DFT-HSE06 gives the (001) surface plane of tetragonal Mg$_{4}$VO$_{5}$ in No. 87 (slab thickness = 4.2 Å) (remark: not the ground state) a magnetic moment of 0.30 Bohr magnetons per atom. DFT-PBEsol predicts that monoclinic Ta$_{5}$Fe in No. 12 has a magnetic moment of 0.02 Bohr magnetons per atom.